First-principles data

compound & space group & case & functional & remark & result \\
\hline
L10 titanium monoaluminide & - & r2SCAN-optimized geometry & PBEsol + Boltzmann transport with a constant relaxation time & the same calculation in r2SCAN missed its lab check on Hall coefficients for a constant mean free path; a component's sign depends on the scattering that is assumed & initial slope dρ_H/dB of the ordinary Hall resistivity for B ∥ a at 295 K (negative if electron-like) -1.34 ×10⁻¹⁰ m³/C; ordinary weak-field Hall coefficient at 295 K with the field along the c axis (negative for electron-like carriers) -0.496 ×10⁻¹⁰ m³/C; directional mean of the ordinary Hall coefficient for ω_cτ ≪ 1 at 295 K (R_H < 0 for electrons) -1.06 ×10⁻¹⁰ m³/C \\
B1 Ge3 Nb5 & P63/mcm & r2SCAN-optimized geometry & LAK + Boltzmann transport with a constant mean free path & the same calculation in r2SCAN missed its lab check; a component's sign depends on the scattering that is assumed & initial slope dρ_H/dB of the ordinary Hall resistivity for B ∥ a at 295 K (negative if electron-like) -1.38 ×10⁻¹⁰ m³/C; ordinary weak-field Hall coefficient at 295 K with the field along the c axis (negative for electron-like carriers) 1.77 ×10⁻¹⁰ m³/C; directional mean of the ordinary Hall coefficient for ω_cτ ≪ 1 at 295 K (R_H < 0 for electrons) -0.327 ×10⁻¹⁰ m³/C \\
L12 TaRh3 & Pm-3m & r2SCAN-optimized geometry & r2SCAN + Boltzmann transport with a constant mean free path & this method missed its lab check; the bands' parts of the mean Hall coefficient nearly cancel, so unequal scattering could change even its sign & 295 K ordinary Hall coeff. (low field, − for electrons, + for holes) 1.02 ×10⁻¹⁰ m³/C \\
Ir3 Sn7 & Im-3m & r2SCAN-optimized geometry & r2SCAN + SOC + Boltzmann transport with a constant relaxation time & the same calculation in r2SCAN missed its lab check on Hall coefficients for a constant mean free path & 295 K ordinary Hall coeff. (low field, − for electrons, + for holes) 52.1 ×10⁻¹⁰ m³/C \\